Computed values

[r2SCAN on r2SCAN+rVV10 geometries] pristine Ru(0001), surface Ru atom (bonded to H and 9 Ru; level with the adsorbate-free surface's top heavy atom) beside intact adsorbed (3-aminopropyl)triethoxysilane, coverage 0.63 × 10¹⁴ cm⁻²: Bader charge of Ru (ground state) = -0.02 e, Bader charge of Ru (with the core hole, counting its charge) = -0.28 e